Simulation summary

PBE predicts that neutral antisite Te on the Hf sublattice in HfTe2 (hafnium ditelluride) (P-3m1) (supercell of 27 atoms) has a density of states within about 0.4 eV of the Fermi energy of 0.249 states/eV per atom.
PBEsol predicts that a Ga atom occupying a Co lattice site (14-fold site) in Ru2Co3Si5 (P4/mmm) (substituted fraction x = 1/12) has a density of states within about 0.4 eV of the Fermi energy of 0.466 states/eV per atom.
r2SCAN gives PtNi3Ge2Si2 (P4mm) (under -1% of biaxial strain in the (001) plane) a density of states within about 0.4 eV of the Fermi energy of 0.281 states/eV per atom.
rev-vdW-DF2 predicts that AgSb2AlTe5 (P3m1) has a density of states within about 0.4 eV of the Fermi energy of 0.263 states/eV per atom.
rSCAN predicts that Al (aluminum) (Fm-3m) has a density of states within about 0.4 eV of the Fermi energy of 0.376 states/eV per atom.
PBE predicts that Ti3Pd5 (P4/mmm) has a density of states within about 0.4 eV of the Fermi energy of 0.805 states/eV per atom.
GFN1-xTB (tight binding) predicts that TaW2MoS8 (P-6m2) has a density of states within about 0.4 eV of the Fermi energy of 0.231 states/eV per atom.
PBE predicts that Pt2SSeTe2 (Pm) has a density of states within about 0.4 eV of the Fermi energy of 0.293 states/eV per atom.
PBEsol predicts that AgInS2 (P3m1) has a density of states within about 0.4 eV of the Fermi energy of 0.168 states/eV per atom.
PBE predicts that a Hf atom occupying a Nb lattice site in Ta2NbN3 (P-6) (substituted fraction x = 1/6) has a density of states within about 0.4 eV of the Fermi energy of 0.102 states/eV per atom.
PBE gives FePt2Ni (P4/mmm) a density of states within about 0.4 eV of the Fermi energy of 0.934 states/eV per atom, a spin polarisation in the vicinity of the Fermi level of -47.21 % and a max. atomic spin moment ms of 3.167 μB.
PBEsol gives a Ni atom occupying a Fe lattice site in CrFeB4 (P-6m2) (substituted fraction x = 1/4) a density of states within about 0.4 eV of the Fermi energy of 0.454 states/eV per atom.